Simulation summary

HfTi2N3 (I4/mmm), -1.2% biaxial strain in the (100) plane / PBEsol / density of electronic states g(E) within roughly 0.2 eV on either side of the Fermi level: 0.357 states/eV per atom / strain energy: 5.360 meV per atom / average in-plane normal stress (+ tensile, − compressive): -6.996 GPa
HfZrTaS6, sheet / PBEsol / work function Φ: 5.34 eV
Pt3Ni3Sb2 (P-4m2) / PET-OMat-S (machine-learned potential) / frequency of the lowest Γ-point optical mode (negative values denote imaginary frequencies): 39.77 cm^-1
ordered Hf0.6Zr0.4STe (P3m1), +0.5% (0001) biaxial strain / PBE+D3(BJ) (remark: doubtful) / density of electronic states g(E) within roughly 0.4 eV on either side of the Fermi level: 0.252 states/eV per atom
Ba3HfTi2O9 (Cmmm) / r²SCAN / electron effective mass: 0.73 m₀
PtAgCu2 (R-3m) / PET-OMAD-S (machine-learned potential) / atomic volume: 13.7 Å3/atom
HgFeAl4S8 (F-43m) / PBEsol / density of electronic states g(E) within roughly 0.4 eV on either side of the Fermi level: 0.202 states/eV per atom / spin polarisation in the vicinity of the Fermi level: -97.84 % / maximum local spin moment: 3.244 μB
Ni2NCl (P-4m2) / PBEsol / average vF: 1.454 10⁵ m/s
TiTaRu2 (Fm-3m) / revPBE (remark: doubtful) / density of electronic states g(E) within roughly 0.2 eV on either side of the Fermi level: 0.891 states/eV per atom
Al6P3As2Sb (C2) / PBEsol / hole eff. mass (directional harmonic avg.): 0.275 m₀
Y2CrMnO6 (P-6m2) / MACE-MPA-0 (machine-learned potential) / GH: 61.97 GPa / Hill Young's modulus EH: 164.2 GPa / elastic constant C11: 225.1 GPa / elastic constant C12: 115.7 GPa / elastic constant C13: 126.0 GPa / elastic constant C33: 217.3 GPa
ordered ZrGe0.75Sn0.25 (P3m1) / SCAN / density of electronic states g(E) within roughly 0.2 eV on either side of the Fermi level: 0.550 states/eV per atom
Sc2Pd3Al3 (P-4m2), +1.5% (001) biaxial strain / PBEsol / atomic volume: 16.3 Å3/atom
Li2TaNbO6 (R3) / PBEsol (remark: doubtful: it includes the strain energy of another functional's geometry) / formation enthalpy: -2.68 eV atom⁻¹
BaCaTi2O6 (P4/mmm) / LAK / electron effective mass: 0.65 m₀
ordered PbSe0.5Te0.5 (R-3m), -0.5% (0001) biaxial strain / PBE (remark: without LO-TO splitting) / top zone-centre optical mode: 119 cm^-1